DFT results

Compound	Symmetry	Case	Functional	Result
CdHgPb₂S₃Se	Pm	-	DFT-r2SCAN	formation enthalpy -0.52 eV/atom
K₂Rb₂SSe	Pmn2₁	-0.5% biaxial strain in the (010) plane	DFT-r2SCAN	largest K–ligand distance in the first coordination shell 3.316 Å; (010) out-of-plane strain 0.431 %
calcium orthostannate (Ca₂SnO₄)	Pbam	-1.5% biaxial strain in the (001) plane	DFT-PBEsol	wavenumber of the lowest-lying optical phonon at the Brillouin zone centre (negative if imaginary) 106.9 cm^-1
ordered Hf₁.₅Ti₀.₅Ge	Fmm2	-	DFT-PBEsol	longitudinal sound velocity vl (polycrystalline) 4.926 km/s; transverse acoustic velocity vT in polycrystalline form 2.957 km/s; Debye temperature (elastic) 370.9 K